Simulation summary

When the reactant complex (RC) for the ligand-exchange reaction SiH2F2 + BH3 → SiH3F + BH2F in the gas phase (S = 0) is calculated with ωB97X-D3(BJ), the Si-F distance (bond that the reaction breaks) is 1.59 Å, the Si-F Mayer bond order (bond that the reaction breaks) is 1.14, the B-H distance (bond that the reaction breaks) is 1.23 Å, the B-H Mayer bond order (bond that the reaction breaks) is 0.68, the Si-H distance (bond that the reaction forms) is 1.92 Å and the Si-H Mayer bond order (bond that the reaction forms) is 0.27.

When the transition state of the gas-phase ligand exchange TaF5 + SiCl(CH3)3 → TaClF4 + SiF(CH3)3 (singlet path) is calculated with ωB97X-D3(BJ), the Si-F distance (forming bond) is 1.98 Å and the Si-F Mayer bond order (forming bond) is 0.41.